Simulation summary

Q: What does r2SCAN meta-GGA give for the Bi<sub>Y</sub> defect in YAG (Y<sub>3</sub>Al<sub>5</sub>O<sub>12</sub>) [Ia-3d]?
A: The nearest-neighbor Bi-O distance (charge state +2) is 2.21 Å, the off-center distance of the Bi dopant, charge state +2 is 0.01 Å, the nearest-neighbor Bi-O distance (charge state +1) is 2.30 Å, the off-center distance of the Bi dopant, charge state +1 is 0.00 Å, the nearest-neighbor Bi-O distance (charge state 0) is 2.37 Å and the off-center distance of the Bi dopant, charge state 0 is 0.01 Å.